Formula & Symmetry & System & Method & Remark & Result \\
\hline
surface reaction Ti(C2H4)F3(a) → TiF3(a) + C2H4(a) over Al-terminated TiAl(110) (γ phase) & - & - & optB88-vdW//rev-vdW-DF2 & the same calculation in rev-vdW-DF2 missed its lab check & activation energy from the adsorbed reactant 0.81 eV \\
α-cristobalite SiO2(101) with 4.9 single silanols per nm² & - & etch step (*O)3Si(CH3) + H2O(g) → (*O)2Si(CH3)(OH) + *OH (H2O breaking the Si-O back bond), 1.63 nm² cell & rev-vdW-DF2//r2SCAN+rVV10 & r2SCAN+rVV10 missed its lab check on barriers & activation energy from the adsorbed state 1.89 eV; energy of the transition state with respect to the infinitely separated reactants 1.33 eV; back-reaction barrier 1.38 eV \\
GaInO4Zn & P2/m & oxygen–aluminum complex (O_{i}–Al_{Ga}), Ga and Zn ordered in rows, charge 0, Cs symmetry, local vibrational mode: the 2nd highest of 2, shared by the defect's O and Al & DFT (r2SCAN) & its lab check passed, but had no case like this; may lie within the host's longitudinal optical band & vibrational frequency in the harmonic approximation 705 1/cm \\
bare Ru(0001) & - & reaction HfCpCl3 → C5H4Cl3Hf* + H* (by C-H scission; HfCpCl3 = trichloro(cyclopentadienyl)hafnium) at a full inhibitor layer of (dimethylamino)trimethylsilane (bound by SiMe3(NMe2) → SiC5H14N* + ½ H2; 1.9 per nm²), 1.57 nm² cell, gas at 10 Pa & transition-state theory on rev-vdW-DF2//r2SCAN+rVV10 & not checked against measurements; from a constrained structure, not a true saddle; the inhibitors move aside, over an unknown barrier; the top may be a constrained point on the way into the layer; with estimated vibrations & log10 of the first-order rate constant for reaction of the adsorbed species, in s⁻¹, at 250 °C 3.4 \\
a 5-layer stack of WS2 in AbA CaC AcA CaC AbA stacking & - & sites lettered from the bottom, anions in capitals & optB86b-vdW & not checked against measurements & lattice const. (fixed to the 1L value) 3.168 Å; interlayer binding energy per unit area per interface 25.25 meV Å⁻²; electrostatic potential difference (vacuum above minus vacuum below) 0.0 mV; 2D sheet polarization normal to the plane (positive toward the top) 0.000 pC/m \\
amorphous Al2O3 with 7.2 OH per 100 Å² of surface & - & reaction [C2H3O2]* + MoOCl4 → Cl* + [C2H3O2]MoOCl3* at a full inhibitor layer of acetic acid (bound by AcOH + OH* → C2H3O2* + H2O; 5.4 per nm²), cell footprint 1.11 nm² & r2SCAN+rVV10 & an unconfirmed saddle; one patch of a glass that a learned potential made; other bonds change too; the reference layer relaxed to a lower form; the slab has a lower form & reacting Mo–O bond distance at the saddle point 2.30 Å; reacting Cl–Al bond distance at the saddle point 2.29 Å; reacting Mo–Cl bond distance at the saddle point 3.60 Å; reacting O–Al bond distance at the saddle point 2.54 Å \\
reactant complex (RC) for the insertion reaction SiH2I2 + SiH2 → SiH2ISiH2I in the gas phase & - & multiplicity: singlet & ωB97X-D3(BJ) & - & silicon–iodine distance for the bond that the reaction cleaves 2.43 Å; Mayer bond order (MBO) of the Si–I bond cleaved during the reaction 1.14; interatomic distance for the Si-Si bond made in the reaction 2.39 Å; Si–Si Mayer bond order (bond formed in the reaction) 0.67; Si–I distance (bond formed in the reaction) 4.02 Å; Si-I MBO (bond formed on reaction) 0.04 \\
HfO2(-111) (monoclinic, hydroxylated, terminal OH 2.3/nm², bridging OH 2.3/nm²) & - & band of the O-H stretch of OH bonded to Hf (one mode per cell) at the reacting site before the step O-H* + MoO2Cl2 → O-MoO2Cl* + HCl, cell covering 1.3 square nanometres & DFT (PBEsol) & - & average bond length for the stretching mode 0.972 Å \\
oxygen vacancy near the interface of a HfO2/SiO2 bilayer on (001)-oriented Si0.75Ge0.25 strained to the lattice parameter of Si & - & 1.2 Å into the amorphous SiO2 from interface 1, the upper (001) face of Si0.75Ge0.25 against SiO2, total charge 0, reaction: Si-Si + H2 → Si-H + H-Si & HISS + transition-state theory with a kT/h prefactor & one path at one site in one model; not checked against measurements & log10 of the ZPE-corrected forward rate constant in s⁻¹ at 125 °C -13.4; log10 of the ZPE-corrected forward rate constant in s⁻¹ at 400 °C -2.4; log10(k_rev/s⁻¹) with zero-point energy correction at 125 °C -32.8; log10(k_rev/s⁻¹) with zero-point energy correction at 400 °C -13.9 \\
MoP & P-6m2 & isolated 0.84 nm thick (10-10) slab, [1-210] transport at 300 K, asymmetrically terminated film of 6 atomic planes, P-terminated top side decorated with ordered Cl adatoms at an areal density of 9.7 nm⁻² & DFT (r2SCAN) & not checked against measurements; the adsorbed atoms are so close that they probably repel and overlap & ballistic Landauer conductance per width 7.17 G₀/nm; area-specific ballistic conductance G_bal/A 0.661 ×10¹⁵ S/m²; Sharvin conductance per unit area relative to the bulk value 1.10; conductivity relative to bulk at the same constant relaxation time 0.666; ballistic conductance ratio G/G_clean (same crystallographic direction) 0.932 \\
N_O in a-In2O3 & - & O site, originally CN = 4 with r(O–In) = 2.12, 2.13, 2.26, 2.36 Å & DD-PBE0 & a learned potential made the glass; not checked against measurements, and a related check on crystals missed; one site in one model & (1+/1-) level's depth below the conduction band minimum 0.76 eV; (1+/1-) level relative to the valence band maximum 1.74 eV \\
Si(100)-2×1:Cl, with a single Cl on every dimer atom & - & butanethiol adsorbed, 1.18 nm² surface unit cell, gas-phase pressure of 10 Pa & transition-state theory on r2SCAN+rVV10 & not checked against measurements & log10 θ_mol,eq (fractional, non-reactive) at 250 °C -9.7 \\
single Cu adatom at a close-packed step on vicinal Mo(110) & - & - & transition-state theory on RPBE with r2SCAN+rVV10's prefactor & the same calculation in r2SCAN+rVV10 missed its lab check on barriers & step-edge diffusion hop rate per path along the lower side of the step at 25 °C 2.7e+07 s⁻¹; step-edge diffusion hop rate per path along the lower side of the step at 100 °C 2.8e+08 s⁻¹; step-edge diffusion hop rate per path along the lower side of the step at 250 °C 3.8e+09 s⁻¹; step-edge diffusion hop rate per path along the lower side of the step at 400 °C 1.7e+10 s⁻¹ \\
gas-phase reaction CoCl2(NMe3) → CoCl2 + NMe3 & - & - & ωB97M-V//PBE0-D3(BJ) & this method missed its lab check & bond dissociation enthalpy, ΔH_298 119.5 kJ/mol; free energy change ΔG for the reaction at 298 K, 1 bar 79 kJ/mol; free energy change ΔG for the reaction at 500 K, 1 bar 50 kJ/mol; free energy change ΔG for the reaction at 700 K, 1 bar 21 kJ/mol \\
gas-phase dissociation Ru(CO)(PMe3)⁺ → Ru(CO) + PMe3⁺ & - & - & ωB97M-V//ωB97X-D3(BJ) & not checked against measurements & D(0 K) 3.67 eV \\
amorphous In-Ga-Zn oxide (In:Ga:Zn = 1:3:2) & - & Zn atom (bonded to 4 O; 3.27 Å from the defect) at interstitial H (charge -1; as a hydroxyl; nearest metals Ga at 2.4 Å, Zn at 2.6 Å, In at 3.0 Å, Ga at 3.1 Å and Zn at 3.3 Å) & LAK on r2SCAN geometries & such values missed their lab check; a learned potential made the glass; metals trap two of the electrons, and in HSE06 such forms are almost never as stable as charge +1; includes a lasting rearrangement of the glass & ⁶⁷Zn quadrupole coupling C_Q (eQV_zz/h) 22.9 MHz \\